According to MACE-MPA-0 (machine-learned potential), ZnGe₂O₅ (space group C2/c) has a formation enthalpy of -1.72 eV/atom.

At the DFT (r2SCAN) level, mercury magnesium selenide (Hg₅Mg₂Se₇) (space group R-3m) shows a formation enthalpy of -0.46 eV/atom.

According to DFT (LDA), barium ruthenium oxide (Ba₂Ru₂O₇) (space group Fd-3m) (remark: doubtful: it includes the strain energy of another functional's geometry) has a formation enthalpy of -1.94 eV/atom.

At the DFT-PBEsol level, Cu2CdGeSe4 (space group P1) shows a formation enthalpy of -0.31 eV/atom.